DFT results

When the reaction Ir(MeCp)(chd)* → Ir(cyclo[CH2CHCHCHCHCH])(MeCp)* + H* on Ir(211) (chd: 1,3-cyclohexadiene) is calculated with rev-vdW-DF2 (remark: this method missed its lab check; DFT didn't follow the whole path), the activation barrier from the adsorbed reactant is 0.96 eV and the energy of the transition state relative to the gas-phase reactant is -3.95 eV.

We ran HSE06 on r2SCAN geometries on an O atom (bonded to 1 In, 1 Ga and 2 Zn at 1.79 to 2.35 Å) in amorphous In-Ga-Zn oxide (In:Ga:Zn = 1:3:6) (defect-free, quenched sample 3) (remark: such values missed their lab check; a learned potential made the glass) and found that its quadrupole coupling C_Q of ¹⁷O is -3.52 MHz.

We ran DFT (r2SCAN) on a Ga atom (bonded to 4 O; 3.95 Å from the defect) at an O vacancy holding one H (charge -1; as H on metal; the missing O was bonded to 1 In, 1 Ga and 1 Zn; nearest metals Zn at 1.8 Å, In at 2.3 Å, Ga at 2.8 Å, Zn at 3.2 Å and Ga at 3.5 Å) in amorphous In-Ga-Zn oxide (In:Ga:Zn = 1:3:2) (remark: such values missed their lab check; a learned potential made the glass; metals trap two of the electrons, and in HSE06 such forms are almost never as stable as charge +1; includes a lasting rearrangement of the glass) and found that its quadrupole coupling C_Q of ⁷¹Ga is 16.3 MHz and its field-gradient asymmetry η is 0.44.

We ran optB86b-vdW on a 3-layer stack of GaS in AbbA BccB AbbA stacking (sites lettered from the bottom, anions in capitals) (remark: not checked against measurements) and found that its mean electrostatic potential at layer 2's atoms minus layer 1's (from the bottom) is -9.0 mV and its mean electrostatic potential at layer 3's atoms minus layer 2's (from the bottom) is 9.0 mV.

We ran r2SCAN-D4//ωB97X-D3(BJ) on the gas-phase ion-pair formation e⁻ + B(OEt)3 → B(OEt)2⁺ + OEt⁻ + e⁻ (remark: not checked against measurements) and found that its thermochemical threshold energy at 0 K is 9.73 eV.

We ran ωB97M-V//ωB97X-D3(BJ) on gaseous Se(SiMe3)F (name: fluoro(trimethylsilyl)selenium) and found that its change in the cation's energy on relaxing from the neutral's geometry is -0.33 eV and its change in the anion's energy on relaxing from the neutral's geometry (the anion is rearranged) is -1.91 eV.

We ran DFT (r2SCAN) on C (carbon) [No. 227] (in shear on (110) along [001], other stresses relaxed) and found that its strain energy (at 1.4% shear strain) is 2.0 meV/atom, its strain energy (at 3.5% shear strain) is 12.7 meV/atom, its strain energy (at 7% shear strain) is 50.3 meV/atom, its strain energy (at 10.5% shear strain) is 111.7 meV/atom, its strain energy (at 14% shear strain) is 194.6 meV/atom and its strain energy (at 17.5% shear strain) is 293.8 meV/atom.

When gaseous BHMe2 (name: dimethylborane) is calculated with ωB97M-V//ωB97X-D3(BJ), the H 1s share of the orbital emptied by vertical ionization is 43 %, the C 2p share of the orbital emptied by vertical ionization is 31 %, the B 2p share of the orbital emptied by vertical ionization is 22 % and the root-mean-square radius of the orbital emptied by vertical ionization is 1.7 Å.

When gaseous ReO2Cl⁻ (doublet, anion of: chlorodioxorhenium) is calculated with ωB97X-D3(BJ), the Hirshfeld charge on the Re atom is 0.18 e, the Hirshfeld charge on each O atom is -0.43 e, the Hirshfeld charge on the Cl atom is -0.32 e, the Hirshfeld spin population on the Re atom is 0.82, the Hirshfeld spin population on each O atom is 0.04 and the Hirshfeld spin population on the Cl atom is 0.10.

We ran ωB97M-V/SMD//B3LYP-D4 on the aqueous oxidation of the Si-C bond of Si(OH)3-CH3 (a cluster model of a low-k organosilicate) by H2O2 with F⁻ (3 further explicit waters, etchant at 1 mol/L, its parts already together, multistep oxidation) (remark: this method missed its lab check) and found that its Gibbs energy of the reactant complex relative to the separated reactants (25 °C) is 7.0 kJ/mol, its Gibbs energy of the first transition state relative to the separated reactants (Si-O forms and H transfer, 25 °C) is 72.1 kJ/mol, its Gibbs energy of the intermediate relative to the separated reactants (adduct, 25 °C) is 62.3 kJ/mol and its Gibbs energy of the product complex relative to the separated reactants (25 °C) is -323.8 kJ/mol.

When the band of the wag of CH2 bonded to two C (one mode per cell) at the reacting site after the step O-H* + Si(nPr)(OMe)3 → O-Si(nPr)(OMe)2* + MeOH on amorphous SiO2 with 4.1 OH per nm² (1.5 nm² cell) is calculated with r2SCAN+rVV10 (remark: one small patch, and a learned potential made the glass; the product may have lower forms), the share of the named motion in the band is 63 %.

When As on Ge's site in rutile GeO2 [P42/mnm] (charge +1, no free-carrier scattering, 1e20 defects/cm³, averaged over directions) is calculated with r2SCAN + T-matrix and Boltzmann transport (remark: this method missed its lab check on dopants that give free carriers; the change in the bonds probably reaches beyond the atoms calculated), the lattice thermal conductivity at 300 K (with only the defect's mass change) is 53.5 W/(m K).

We ran B3LYP-D4/C-PCM on the first intermediate in the aqueous cleavage of the Si-O bond of Si(OH)F2-OSiH3 (a cluster model of SiO2) by F⁻ with NH4⁺ (3 further explicit waters, etchant at 1 mol/L, its parts already together, associative path; at this point: adduct) and found that its Si-O distance (bond to the leaving group) is 1.679 Å.

We ran r2SCAN + Landauer transport on the Σ11 (113) symmetric tilt grain boundary about the [11̄0] axis in fluorite CoSi₂, with S substituting for Si (2.13 solute atoms per nm²) (remark: this method missed its lab check on pure metals' clean boundaries; may not be converged) and found that its specific resistance added to the clean boundary's is 0.81 fΩ m², its specific resistance is 2.80 fΩ m², its mean electron reflection probability is 69.2 % and its Landauer conductance per area is 0.2474 ×10¹⁵ S/m².

When Al-N scission by HO₂⁻(aq) (no O-O scission in the anion, AlN modeled as the cluster Al(OH)₂(H₂O)-NHAl(OH)₂(H₂O)) (3 further explicit waters, etchant at 1 mol/L, a path on which the metal first binds the new group) is calculated with ωB97M-V/SMD//B3LYP-D4 (remark: this method missed its lab check; includes the metal's uptake of water; the metal may hold too few waters; forms with a further bridge, which can be much lower, were left out), the electronic energy of the reactant complex relative to the separated reactants is -140.5 kJ/mol, the electronic energy of the first transition state relative to the separated reactants (Al-O forms and 2 H transfers) is -80.1 kJ/mol, the electronic energy of the intermediate relative to the separated reactants (with the bond whole and a new group other than water on the metal) is -132.4 kJ/mol, the electronic energy of the second transition state relative to the separated reactants (Al-N breaks) is -72.0 kJ/mol and the electronic energy of the product complex relative to the separated reactants is -156.7 kJ/mol.

We ran rev-vdW-DF2 on AlHF₂_ads → AlHF_ads + F_ads on aluminum-terminated Al₃Ti(110) and found that its Al-F distance in the transition state (breaking bond) is 3.08 Å, its magnitude of the transition state's imaginary frequency (rigid slab) is 124 cm-1, its net Bader charge on the adsorbate in the transition state is -1.48 e and its zero-point correction to the forward barrier is -0.03 eV.

When an inhibitor layer of butylphosphonic acid (bound by BuPO3H2 → PC4H10O3* + H*) on clean C54-TiSi₂(001) (1.57 nm² cell) is calculated with RPBE//r2SCAN+rVV10 (remark: r2SCAN+rVV10 missed its lab check on layers' densities and losses; sensitive to the site; the slab has a lower form), the saturation coverage (until sites run out or further molecules gain over 1.7 eV less than the first) is 3.2 molecules per nm².

We ran DFT (r2SCAN) on interstitial V in Al3V [I4/mmm] (D022 structure) (remark: this method missed its lab check on diffusion in compounds; a lower path may exist; uses lower magnetic states in which it wasn't relaxed) and found that its migration barrier (in the basal plane) is 1.17 eV, its activation energy of diffusion, formation plus migration (in the basal plane, stoichiometric crystal at 300 °C) is 6.45 eV, its migration barrier (along c) is 2.03 eV and its activation energy of diffusion, formation plus migration (along c, stoichiometric crystal at 300 °C) is 7.32 eV.

When C_Si at the (111) intrinsic stacking fault in SiC (silicon carbide) [No. 216] (charge 0) is calculated with r2SCAN (VASP), the Bader charge of C (on the site nearest the fault plane) is 0.1 e, the shortest C-C distance (on the site nearest the fault plane) is 1.677 Å, the displacement of C off its site (on the site nearest the fault plane) is 0.00 Å, the Bader charge of C (far from the fault) is 0.1 e, the shortest C-C distance (far from the fault) is 1.678 Å and the displacement of C off its site (far from the fault) is 0.00 Å.

When an yttrium atom occupying a silicon lattice site (YSi) in beta-silicon nitride (in its lowest form at each charge) is calculated with hybrid DFT (HSE06) (remark: not checked against measurements), the relaxation volume (charge 0) is 17.3 Å³.

When MoO2Cl2 adsorbed on a full inhibitor layer of aniline (bound by aniline + OH* → C6H6N* + H2O; 3.9 per nm²), less one molecule per cell, on amorphous Ta₂O₅ surface with an OH density of 4.7 nm⁻² (1.27 nm² cell) is calculated with transition-state theory on optB88-vdW//r2SCAN+rVV10 (remark: not checked against measurements; one patch of a glass that a learned potential made; the slab has a lower form; with estimated vibrations), the Arrhenius activation energy of molecular desorption (400 °C) is 0.68 eV, the log10 of the rate constant of molecular desorption in s⁻¹ (250 °C) is 11.1 and the log10 of the rate constant of molecular desorption in s⁻¹ (400 °C) is 12.6.

We ran B2GP-PLYP-D3(BJ)//ωB97X-D3(BJ) on O-atom loss on electron ionization of gaseous LaOBr (products: LaBr⁺ + O + 2 e⁻) (remark: not checked against measurements) and found that its thermochemical threshold energy at 0 K is 13.30 eV.

We ran r2SCAN-D4//ωB97X-D3(BJ) on the gas-phase dissociative ionization e⁻ + ScHEt2 → ScHEt + C2H5⁺ + 2 e⁻ (remark: not checked against measurements) and found that its thermochemical threshold energy at 0 K is 10.98 eV.

When an In atom (with a share of the trapped electrons; neighbours O at 2.20, 2.28 and 2.34 Å; nearest metal Ga at 3.21 Å; 1.92 Å from the defect) at an O vacancy (charge 0; the missing O was bonded to 2 In, 1 Ga and 1 Zn; nearest metals In at 1.9 Å, In at 2.2 Å, Ga at 2.4 Å, Zn at 3.0 Å and Zn at 3.4 Å) in a-In–Ga–Zn–O with cation ratio In:Ga:Zn = 2:1:3 is calculated with DFT (r2SCAN) (remark: such values missed their lab check, which had only other elements; a learned potential made the glass; includes a lasting rearrangement of the glass), the quadrupole coupling C_Q of ¹¹⁵In is -276 MHz and the field-gradient asymmetry η is 0.57.

When HCOOH on a distorted clean cubic TaN(100) surface (coverage 0.65 per nm², intact) is calculated with r2SCAN+rVV10 in VASP (remark: this method missed its lab check; the thin slab distorts; the surface is metastable, as it has a lower form; at best metastable, as a reacted form is lower in r2SCAN+rVV10), the adsorption energy (negative if bound) is -1.90 eV.

When a surface W atom (bonded to 10 W, and to O of the adsorbate; 0.1 Å above the adsorbate-free surface's top heavy atom; one of 2 alike) beside the adsorbed product of the step MoO2Cl* → MoO2* + Cl* (earlier: MoO2Cl2 dissociates at its bond to Cl) on pristine W(110) (coverage 0.88 per nm²) is calculated with r2SCAN ΔSCF on r2SCAN+rVV10 geometries (remark: its lab check passed, but had no case like this; the product may have lower forms), the core-level W 4f7/2 binding energy (from the Fermi level, calibrated to one measured line) is 31.42 eV, the core-level W 4f7/2 binding-energy shift (relative to the substrate's own line) is 0.03 eV, the initial-state part of the W 4f7/2 shift (relative to the substrate's own line) is 0.17 eV and the final-state (screening) part of the W 4f7/2 shift (relative to the substrate's own line) is -0.14 eV.

We ran rev-vdW-DF2 on atomic N on the Si-terminated TaSi2(10-12) surface (1.0 N atoms/nm², most stable site) and found that its largest displacement of a host atom is 0.73 Å and its strain energy of the host lattice is 0.57 eV.

We ran r2SCAN+rVV10 on an unsupported 3-cation-layer HfO₂ (011) slab cleaved from the centrosymmetric orthorhombic Pbcn phase (indexed on a 4.9 × 5.7 × 5.2 Å cell, bare) (remark: not checked against measurements) and found that its energy of the crystal that it was cut from relative to the bulk monoclinic (P21/c) phase is 120.4 meV per cation.

When the gas-phase reaction CH3CCC(CH3)O → CH3CCCO + CH3 is calculated with a collision-limit estimate on r2SCAN-D4//PBE0-D3(BJ) with Lindemann falloff (remark: not checked against measurements), the log10 of an upper bound on the rate constant in s⁻¹ (300 °C, in 100 Pa of N2) is -9.1.

We ran DD-PBE0 on interstitial F in amorphous In-Ga-O with an In/Ga atomic ratio of 1/5 (at a site where it rests at charge -1 as a fluoride ion, with F bonded to Ga at 2.00 Å, In at 2.22 Å, Fermi level at the conduction band minimum, against ½F2) (remark: a learned potential made the glass; not checked against measurements; one site in one model) and found that its formation energy (charge -1) is -3.78 eV.

When the gas-phase dissociative ionization e⁻ + CH2FCH=CH2 → allyl⁺ + F + 2 e⁻ (parent molecule: 3-fluoropropene, allyl: allyl radical) is calculated with ωB97M-V//ωB97X-D3(BJ), the thermochemical threshold energy at 0 K is 12.18 eV.

When gaseous MgCl(SH) (name: chloro(sulfanyl)magnesium) is calculated with ωB97M-V//ωB97X-D3(BJ), the Mg 3s share of the extra electron's orbital in the relaxed anion is 59 %, the S 3p share of the extra electron's orbital in the relaxed anion is 8 %, the Cl 3p share of the extra electron's orbital in the relaxed anion is 5 %, the share of the extra electron's orbital in the relaxed anion that lies outside the free atoms' occupied shells is 24 % and the root-mean-square radius of the extra electron's orbital in the relaxed anion is 2.4 Å.